Task: estimate the r2SCAN+rVV10 result for a loss peak (mostly the bend of OH bonded to Si) in the infrared difference spectrum (after less before, reacting groups only, field normal to the surface, 20 cm-1 line width) of the step O-Hf(C5H5)(NMe2)2* → O-HfH(C5H5)(NMe2)* + MeN=CH2 (earlier: HfCp(NMe2)3 binds at O-H and loses NMe2 as HNMe2) on alpha-cristobalite SiO<sub>2</sub> (101) surface carrying 4.9 × 10¹⁴ single silanols/cm² (1.6 nm² cell) (remark: not checked against measurements; the product may have lower forms).
Answer: per-cell reduction in infrared intensity I<sub>IR</sub>, from peak height as a single-line equivalent 38 km/mol

Task: estimate the r2SCAN+rVV10 result for a loss peak (mostly the Si-H stretch of SiH bonded to three Si; the higher in wavenumber of 2 such) in the infrared difference spectrum (after less before, reacting groups only, field normal to the surface, 20 cm-1 line width) of the step SiHCl3(g) → SiHCl2* + Cl* (at two bonded surface atoms (bare Si and bare Si)) on otherwise H-passivated (110) surface of Si (1.3 nm² cell) (remark: not checked against measurements; this method's intensities are noisy on Si and Ge, and weak ones by twofold or more; the product may have lower forms).
Answer: per-cell reduction in infrared intensity I<sub>IR</sub>, from peak height as a single-line equivalent 16 km/mol